DFT results

## cubic Ta₂MoPt intermetallic (space group Fm3̄m, #225)
RPA@r2SCAN results
ΔHf: -0.27 eV atom⁻¹

## tetragonal Cu₄PtAl₅ intermetallic (space group P4/mmm, #123)
r2SCAN meta-GGA results
N(E) within ~0.2 eV of EF: 0.242 states/eV per atom

## hexagonal BaCuSn intermetallic (space group P6̄m2, #187)
SevenNet-0 (machine-learned potential) results
elastic constant C44: 14.35 GPa
Voigt-Reuss-Hill Poisson ratio ν_VRH: 0.342
longitudinal sound velocity vl (polycrystalline): 3.149 km s⁻¹
transverse acoustic velocity vT in polycrystalline form: 1.545 km s⁻¹
θD from elastic constants: 164.7 K

## monoclinic copper silver nickel oxide (CuAg₂Ni₃O₆) (space group C2/m, #12)
OFR2 results
N(E) within ~0.4 eV of EF: 0.379 states/eV per atom
spin polarization near the Fermi level: 63.93 %
largest atomic spin magnetic moment: 1.113 μ_B

## tetragonal RuPt₂Ag intermetallic (space group P4/mmm, #123)
DFT (PBEsol) results
lowest zone-center optical phonon frequency (negative if imaginary): 87.33 cm-1
phonon contribution to the basal-plane electrical resistivity at room temperature: 11.68 μΩ-cm
ρc (phonon-limited, 300 K): 17.01 μΩ-cm
λe-ph: 0.415
electron mean free path at room temperature: 6.485 nm

## rhombohedral lanthanum indium telluride (LaInTe₂) (space group R3m, #160), +2% uniaxial deformation along [112̄0]
PET-MAD-S 1.6 (machine-learned potential) results
mean atomic volume: 38.7 A^3/atom

## tetragonal MgCdPt₂In₂ intermetallic (space group P4̄m2, #115), (001) biaxial strain, ε∥ = +2%, ε⊥ = 0
r2SCAN meta-GGA results
mean nearest-neighbor separation: 2.782 Å
shortest Cd–X distance (X in the first shell): 2.808 Å
d_max from Cd to its first coordination shell: 2.808 Å

## BaSrIr2Ge6 (space group Amm2)
r2SCAN meta-GGA results
ΔHf: -0.57 eV atom⁻¹